DFT results

compound  symmetry  system  functional  remark  result
isolated neutral Zn–Nb atom pair  -  lowest electronic state found, spin-unrestricted  scalar-relativistic r2SCAN  -  net number of unpaired electrons at 0.7 Å 3; net number of unpaired electrons at 0.8 Å 3; net number of unpaired electrons at 0.9 Å 3; net number of unpaired electrons at 1 Å 3; net number of unpaired electrons at 1.1 Å 3; net number of unpaired electrons at 1.2 Å 3
the aqueous cleavage of the Si-N bond of Si(NH2)2F-NHSiH3 (a cluster model of silicon nitride) by H3PO4  -  no further explicit waters, etchant at 1 mol/L, an alternative to the lowest path found, associative path  r2SCAN-D4/SMD//B3LYP-D4  this method missed its lab check; ωB97M-V's Si-N barriers are far below those from measured etch rates  activation free energy at 25 °C (largest rise from the reactants or any earlier minimum) 48.9 kJ/mol
Zr-substitutional W in freestanding ML 1T-ZrSe$_{2}$  -  -  rev-vdW-DF2  a lower bound, as the guest's own compounds aren't counted; not checked against measurements  neutral dopant formation energy in Zr-rich conditions with bcc W as the dopant reference 4.08 eV; neutral dopant formation energy in Se-rich conditions with bcc W as the dopant reference 0.18 eV
2H-MoS$_{2}$  P6$_{3}$/mmc  substitutional indium impurity at the molybdenum site (In$_\text{Mo}$), with the pure elements as reservoirs  HSE06  a lower state may be missing; a hybrid suits this metal reservoir poorly; not checked against measurements  defect formation energy at mid-gap 5.17 eV; stable charge state q at midgap E$_{F}$ -1 e; ΔE$_{f}$(q = 0) with the Fermi energy at the VBM 5.47 eV; ΔE$_{f}$(q = -1) with the Fermi energy at the VBM 5.89 eV